Computed values

With r2SCAN, we obtain for Ni at the B position in boron nitride (No. 216) (M_tot = 2 μ_B at q = +1, M_tot = 3 μ_B at q = 0) (remark: this method missed its lab check) a (+1/0) level relative to the valence band maximum of 0.14 eV and a (+1/0) level's depth below the conduction band minimum of 4.85 eV. Calculations on Sr at the Zr position in monoclinic zirconia (No. 14) (spin state with total moment 0 μB for defect charge 0 and 1 μB for defect charge -1, metastable form of the defect at charge -1) with HISS (remark: one charge is never the lowest (negative U); this method missed its lab check) yield a (0/-1) level relative to the valence band maximum of 2.24 eV and a (0/-1) level's depth below the conduction band minimum of 3.89 eV. With HSE06, we obtain for an Y–H defect pair (Y_Zr–H_i) in ordered Hf0.5Zr0.5O2 (No. 7) (spin state with total moment 1 μB for defect charge -1 and 0 μB for defect charge -2, metastable form of the defect at charge -2) (remark: one charge is never the lowest (negative U)) a (-1/-2) level relative to the valence band maximum of 2.92 eV and a (-1/-2) level's depth below the conduction band minimum of 2.70 eV. Calculations on Re at the Mg position in magnesium oxide (No. 225) (M_tot = 2 μ_B at q = +3, M_tot = 3 μ_B at q = +2) with HISS (remark: this method missed its lab check) yield a (+3/+2) level relative to the valence band maximum of 1.47 eV and a (+3/+2) level's depth below the conduction band minimum of 6.34 eV. Calculations on a C–vacancy defect pair (C_Si–v_Si) in 3C-silicon carbide (No. 216) (most stable geometry for each charge state) with r2SCAN (remark: the spin is unsure; not checked against measurements) yield a (0/-1) level relative to the valence band maximum of 1.11 eV, a dε(0/-1)/dP, referenced to the VBM of -4 meV/GPa and a d(EC − ET)/dp, 0/-1 level of 1 meV/GPa. Calculations on a Bi–Si defect pair (Bi_Si–Si_i) in diamond cubic silicon (No. 227) (spin state with total moment 1 μB for defect charge +2 and 0 μB for defect charge +1, metastable form of the defect at charge +2) with HSE06 (remark: one charge is never the lowest (negative U); the pair isn't bound at some charges) yield a (+2/+1) level relative to the valence band maximum of 0.09 eV and a (+2/+1) level's depth below the conduction band minimum of 1.05 eV. Calculations on an interstitial Cu atom in α-alumina (No. 167) (M_tot = 0 μ_B at q = +1, M_tot = 1 μ_B at q = 0) with HISS (remark: one charge is never the lowest (negative U); this method missed its lab check) yield a (+1/0) level relative to the valence band maximum of 8.53 eV and a (+1/0) level's depth below the conduction band minimum of 0.92 eV. Calculations on a B–F defect pair (B_Si–F_O) in hafnium silicate (No. 141) (most stable geometry for each charge state) with r2SCAN (remark: the pair may not be bound; not checked against measurements) yield a (0/-2) level relative to the valence band maximum of 5.62 eV, a dε(0/-2)/dP, referenced to the VBM of 15 meV/GPa and a d(EC − ET)/dp, 0/-2 level of 10 meV/GPa. Calculations on Cr at the B position in zinc-blende boron arsenide (most stable geometry for each charge state) with r2SCAN (remark: not checked against measurements) yield a (0/-1) level relative to the valence band maximum of 1.04 eV, a dε(0/-1)/dP, referenced to the VBM of 5 meV/GPa and a d(EC − ET)/dp, 0/-1 level of -12 meV/GPa. Calculations on Re at the Cd position in sphalerite-type cadmium telluride (spin state with total moment 0 μB for defect charge +1 and 1 μB for defect charge 0, metastable form of the defect at charge 0) with r2SCAN (remark: a lower electronic state was found; this method missed its lab check) yield a (+1/0) level relative to the valence band maximum of 1.09 eV and a (+1/0) level's depth below the conduction band minimum of 0.08 eV. With HSE06, we obtain for Au at the Ga position in cubic gallium arsenide (M_tot = 3 μ_B at q = +1, M_tot = 2 μ_B at q = 0) (remark: the spin is unsure; one charge would lose its carrier to a band) a (+1/0) level relative to the valence band maximum of -0.04 eV and a (+1/0) level's depth below the conduction band minimum of 1.38 eV. Calculations on a Ca–vacancy defect pair (Ca_Ga–v_Ga) in wurtzite gallium nitride (M_tot = 0 μ_B at q = 0, M_tot = 1 μ_B at q = -1) with HSE06 yield a (0/-1) level relative to the valence band maximum of 1.73 eV and a (0/-1) level's depth below the conduction band minimum of 1.48 eV. Calculations on the C_S defect in freestanding single-layer 2H-MoS2 at +4% biaxial strain with dielectric-dependent range-separated hybrid r2SCAN (remark: such values missed their lab check) yield a (0/-1) level relative to the valence band maximum of 1.55 eV, a (0/-1) level's depth below the conduction band minimum of 0.21 eV and an ε(0/-1) vs. vacuum of -4.82 eV. Calculations on Rh at the Ti position in rhombohedral barium titanate (No. 160) with HSE06 (remark: a charge may not be stable; less sure for a partly filled d or f shell; the host's gap is unsure) yield a (+2/+1) level relative to the valence band maximum of 0.63 eV and a (+2/+1) level's depth below the conduction band minimum of 3.53 eV. Calculations on a Ba–W defect pair (Ba_Hf–W_Hf) in monoclinic hafnium oxide (No. 14) (most stable geometry for each charge state) with DD-r2SCAN (remark: its two charges lie on unlike sites or axes; not checked against measurements) yield a (-1/-2) level relative to the valence band maximum of 4.39 eV, a dε(-1/-2)/dP, referenced to the VBM of 1 meV/GPa and a d(EC − ET)/dp, -1/-2 level of 7 meV/GPa. Calculations on Pb on Al's site in rhombohedral LaAlO3 (R-3c) with DD-RSH-CAM (remark: spin-orbit coupling matters here, and is left out; r2SCAN misplaces the host's 4f levels; the host's gap may be too wide; this method missed its lab check) yield a (+1/-1) level relative to the valence band maximum of 4.72 eV and a (+1/-1) level's depth below the conduction band minimum of 1.69 eV.